crystal, space group, case, functional, remark, result
zinc-blende indium(III) arsenide, -, "point defect Te_As, defect charge of +1", HSE06 hybrid DFT, -, onsite force constant Φii of the tellurium atom along any direction 6.8 eV/Å²
Si-terminated fluorite CoSi2(111) under a thin melt-quenched Ru layer, -, "30 added atoms per nm², averaged over 2 structures, slab cut so its surface layer lies 0.77 Å above the subsurface (Co) layer, lateral cell area 147 Å²", r2SCAN meta-GGA, "not checked against measurements; a learned potential made the layer; so thin a layer can crystallize, which makes the result depend on the cell", k∥-conserving fraction of electron reflection 0.47; proportion of electrons scattered into another band on reflection 0.51
amorphous 5:1:6 indium-gallium-zinc oxide, -, "O atom (bonded to 2 In and 2 Zn; 3.46 Å from the defect) at an O vacancy (charge 0; the missing O was bonded to 2 In and 2 Zn; nearest metals Zn at 1.7 Å, In at 1.8 Å, In at 2.0 Å, Zn at 2.4 Å and Zn at 3.1 Å)", LAK on r2SCAN geometries, such values missed their lab check; a learned potential made the glass, ¹⁷O quadrupole coupling C_Q (eQV_zz/h) 2.55 MHz
bixbyite indium sesquioxide, "Ia3̄, #206", "point defect Bi_In, lowest-energy configuration for each charge state", HSE06 hybrid DFT, not checked against measurements, "V_rel (q = +1, EF = VBM) 6.2 Å³; charge-state +1 relaxation volume, Fermi level pinned to the conduction band edge 12.2 Å³"
α-cristobalite SiO2(101) with 4.9 single silanols per nm², -, "reaction O-AlCl2* + H2O → O-AlCl(OH)* + HCl (co-reactant's ligand exchange; following O-H* + AlCl3 → O-AlCl2* + HCl; the grafted Al is bonded to one O and one OH of the surface), 1.63 nm² cell", HSE06-D3(BJ)//r2SCAN+rVV10, r2SCAN+rVV10 missed its lab check on barriers; a higher saddle may lie on the way, "transition-state energy relative to the adsorbed state 1.16 eV; TS energy vs. separated reactants 0.21 eV; reverse barrier height with respect to the products in their adsorbed state 0.42 eV; maximum uphill energy along the full pathway through desorption, from any state to any later one 1.25 eV"
monoclinic hafnium dioxide, "P2₁/c, #14", "(Oᵢ–Si_Hf) defect complex, charge -2, at a 3-fold site of O, C1 symmetry, local vibrational mode: the 2nd highest of 3", PBEsol at r2SCAN's lattice, "its lab check passed, but had no case like this", harm. freq. 871 cm^-1
monoclinic (P21/c) Hf₀.₅Zr₀.₅O₂ where Gd and Si occupy 12.5% and 6.25% of the cation sites and compensating vacancies occupy 3.12% of the O sites, -, "unstressed, disorder represented by a single Hf₁₃Zr₁₃Gd₄Si₂O₆₂ quasirandom cell", HSE06 on r2SCAN+rVV10 geometries, not checked against measurements; a more distorted form of the stress-free polar phase is lower, ΔE relative to the polar Pca2_1 phase -27.6 meV per formula unit
amorphous Al₂O₃ film surface with an areal OH density of 7.2/nm², -, "reaction C3H9OSi* + H2 → C3H10OSi + H* at a full inhibitor layer of (diethylamino)trimethylsilane (bound by SiMe3(NEt2) + H* → SiC3H9* + C4H11N; 2.7 per nm²), 1.11 nm² surface unit cell, gas-phase pressure of 10 Pa", transition-state theory on HSE06-D3(BJ)//r2SCAN+rVV10, r2SCAN+rVV10 missed its lab check on layers' densities and losses; one patch of a glass that a learned potential made; the slab has a lower form, "log10 of the net rate per site in s⁻¹ at 150 °C, ignoring competing reactions -19.1; log10 of the net rate per site in s⁻¹ at 250 °C, ignoring competing reactions -14.0; log10 of the net rate per site in s⁻¹ at 350 °C, ignoring competing reactions -10.7; log10 of the net rate per site in s⁻¹ at 450 °C, ignoring competing reactions -8.7"
"t-HfO₂ (space group P42/nmc) with 75% Zr placed in adjacent cation planes in turn, the planes perpendicular to c of the polar phase", -, "relaxed lattice, Zr₂₄Hf₈O₆₄ simulation cell", HSE06 hybrid DFT, -, calculated electronic band gap (counting any defect levels) 5.8 eV
Ru thermal ALD on Ru(0001) with RuO₄ as the precursor and H₂ as the co-reactant, -, "doses: 10 Pa for 2 s then 100 Pa for 10 s, with 5 s purges", a mean-field microkinetic model on optB88-vdW//rev-vdW-DF2 (worse than guessing on published processes), this model missed its lab check, low-temperature edge of the ALD window for temperatures scanned from 50 to 400 °C 175 °C; high-temperature end of the ALD window for a scan from 50 to 400 °C 400 °C
the gas-phase reaction SnH3(SH) → SnH3 + SH, -, -, ωB97M-V//PBE0-D3(BJ), not checked against measurements, bond dissociation enthalpy (BDE) at 298 K 305.2 kJ/mol; reaction Gibbs free energy at 298 K and 1 bar 265 kJ/mol; reaction Gibbs free energy at 500 K and 1 bar 238 kJ/mol; reaction Gibbs free energy at 700 K and 1 bar 210 kJ/mol
SnNi₂Hf₂, "P4₂/mnm, #136", r2SCAN-optimized geometry, DFT (PBEsol), -, ⟨vF⟩ 3.17 ×10⁵ m/s
"a stack of α-In2Se3-type In2S3 (fourfold side down), α-In2Se3-type In2S3 (fourfold side up) and α-In2Se3-type In2S3 (fourfold side down) (bottom to top) in AbBcA BcAaB AbBcA stacking", -, "sites lettered from the bottom, anions in capitals", rev-vdW-DF2, not checked against measurements, avg. ESP at layer 2 atoms minus avg. ESP at layer 1 atoms (bottom-up numbering) 6.0 mV; avg. ESP at layer 3 atoms minus avg. ESP at layer 2 atoms (bottom-up numbering) -17.4 mV
gas-phase reaction TeMeBr → TeMe + Br, -, -, ωB97M-V//PBE0-D3(BJ), spin-orbit coupling is treated only roughly, bond dissociation enthalpy (BDE) at 298 K 200.8 kJ/mol; reaction Gibbs free energy at 298 K and 1 bar 167 kJ/mol; reaction Gibbs free energy at 500 K and 1 bar 144 kJ/mol; reaction Gibbs free energy at 700 K and 1 bar 121 kJ/mol
an isolated pair of neutral Co and Te atoms, -, "lowest electronic state found, the interaction energy over the bare nuclei's repulsion", scalar-relativistic r2SCAN, not checked against measurements; r2SCAN's free Co atom has a configuration that isn't the lowest in CCSD(T), V(r)/[Z₁Z₂e²/(4πε₀r)] at a separation of 1 Å 0.00785; V(r)/[Z₁Z₂e²/(4πε₀r)] at a separation of 1.1 Å 0.00536; V(r)/[Z₁Z₂e²/(4πε₀r)] at a separation of 1.2 Å 0.00369; V(r)/[Z₁Z₂e²/(4πε₀r)] at a separation of 1.3 Å 0.00252; V(r)/[Z₁Z₂e²/(4πε₀r)] at a separation of 1.4 Å 0.00170; V(r)/[Z₁Z₂e²/(4πε₀r)] at a separation of 1.5 Å 0.00107
CH₃C(CH₂)(CH₃)NH₂_ads on copper (111), -, -, rev-vdW-DF2, this method missed its lab check, "formation energy E_f with respect to gaseous CH₄, NH₃ and H₂ 2.73 eV"
amorphous 4:2:3 indium-gallium-zinc oxide, -, "Ga atom (bonded to 4 O; 2.36 Å from the defect) at interstitial H (charge +1; as a hydroxyl; nearest metals Ga at 2.4 Å, In at 2.7 Å, Ga at 2.8 Å, In at 2.8 Å and In at 2.8 Å)", r2SCAN meta-GGA, "not checked against measurements; a learned potential made the glass; without the cell's charged background, about 0.2 eV higher per unit of positive charge; with the core hole its sign may differ", "Ga 1s binding energy shift without final-state effects, relative to the Ga average in the defect-free film 0.21 eV; initial-state chemical shift of the Ga 1s XPS binding energy from the same atom's defect-free value 0.31 eV"
gas-phase reaction CoCl2(SMe2) → CoCl2 + Me2S, -, -, a collision-limit estimate on ωB97M(2)//PBE0-D3(BJ), not checked against measurements, log10 of an upper bound on the high-pressure rate constant in s⁻¹ at 200 °C 6.3; log10 of an upper bound on the high-pressure rate constant in s⁻¹ at 300 °C 8.1; log10 of an upper bound on the high-pressure rate constant in s⁻¹ at 400 °C 9.3
gaseous HfCl2Br, -, name: bromodichlorohafnium, B2GP-PLYP-D3(BJ)//ωB97X-D3(BJ), not checked against measurements, vertical IP 7.91 eV; adiabatic IE 7.67 eV; vertical EA 1.32 eV; adiabatic electron affinity (EA_a) 1.34 eV; vertical detachment energy (VDE) of the anion 1.44 eV
the gas-phase dissociative electron attachment e⁻ + HNEt2 → CH3CH2NHCH2CH2 + H⁻, -, parent molecule: diethylamine, CCSD(T)//ωB97X-D3(BJ), not checked against measurements, thermodynamic threshold (T = 0 K) 3.59 eV
amorphous form of InGaZnO₄, -, H that isn't a hydroxyl's at interstitial H (charge 0; with a neutral H atom or a hole on O), LAK on r2SCAN geometries, a learned potential made the glass; such forms are almost never the stable ones; some sites aren't minima in HSE06; most sites ionize in HSE06, "¹H isotropic hyperfine coupling a_iso averaged over 17 sites 856 MHz; A_iso(¹H) (min. of 17 sites) 378 MHz; maximum isotropic hfc constant for ¹H (17 sites) 1131 MHz; ¹H isotropic hyperfine coupling (A_iso) scatter (1σ, N = 17 sites) 238 MHz; isotropic ¹H hyperfine coupling (mean over the 4 sites where it's bonded to 1 In and 1 Zn) 616 MHz; isotropic ¹H hyperfine coupling (mean over the 9 sites where it's bonded to 1 Zn) 1034 MHz"
otherwise clean Si(001)-(2×1) surface, -, "reaction AsH2* → AsH* + H* (decomposition of an adsorbed fragment; the group's H moves to a surface Si atom that is bonded to its site, and its As atom bonds to a surface Si atom that is bonded to its site) at neighbouring atoms of two dimers in one row (Si-AsH2 and Si-H), 2.36 nm² slab cell", transition-state theory on r2SCAN+rVV10, "this method missed its lab check on barriers; a state with two lone dangling bonds may have a lower, spin-polarized form; the reference surface isn't in its lowest form", "log₁₀ of the first-order rate constant for barrier crossing at 400 °C, in s⁻¹ 9.1; log₁₀ of the first-order rate constant for barrier crossing at 600 °C, in s⁻¹ 9.9; log₁₀ of the first-order rate constant for barrier crossing at 800 °C, in s⁻¹ 10.3; log₁₀ of the first-order rate constant for barrier crossing at 1000 °C, in s⁻¹ 10.7"
AlLuSi, "Cmcm, #63", "r2SCAN-relaxed structure, a < c < b", r2SCAN+SOC + Boltzmann transport with a constant mean free path, not checked against measurements, "transverse orbital magnetoresistance Δρ/ρ at Bλ = 100 T nm (averaged over three axes) 1.2 %; transverse orbital magnetoresistance Δρ/ρ at Bλ = 1000 T nm (averaged over three axes) 39 %; longitudinal orbital magnetoresistance Δρ/ρ at Bℓ = 100 T nm, averaged over three axes 0.42 %; longitudinal orbital magnetoresistance Δρ/ρ at Bℓ = 1000 T nm, averaged over three axes 15 %"
Ge(100)-(2×1):H with one H per dimer atom, -, "Ge2H6 adsorbed, lateral cell area: 1.28 nm²", rev-vdW-DF2//r2SCAN+rVV10, not checked against measurements, non-dissociative adsorption energy (negative if bound) -0.34 eV